Compound & Space group & System & Method & Traction (at a rigid opening of 1.4 Å) [GPa] & Traction (at a rigid opening of 1.9 Å) [GPa] & Traction (at a rigid opening of 2.6 Å) [GPa] & Traction (at a rigid opening of 3.6 Å) [GPa] \\
\hline
magnesium aluminum oxide (MgAl2O4) & No. 227 & mode I cleavage on (111), spinel structure, cut between atomic planes 0.58 Å apart, Mg outermost on one side and Al on the other & DFT (r2SCAN) & 31.8 & 7.41 & 3.22 & 0.54 \\